First-principles data

| Compound | Symmetry | System | Theory | Result |
|---|---|---|---|---|
| orthorhombic Ta2W3MoN6 | Amm2, no. 38 | under uniaxial strain of +4.5% in the [010] direction | DFT-PBE | longest distance from N to its first shell of neighbours 2.254 Å; mean transverse strain -0.960 % |
| monoclinic Hf2Ti3CN4 | C2/m, no. 12 | (100)-plane biaxial strain: +2% | DFT (LDA) | longest distance from N to its first shell of neighbours 2.234 Å; strain normal to the (100) plane -0.942 % |